DFT results

K2 S1 Se3 Tl2 in Fmm2 by HSE06 (remark: doubtful: it includes the strain energy of another functional's geometry) → mixing enthalpy with respect to I4/mcm KTlSe2 and I4/mcm KTlS2 3.349 meV per atom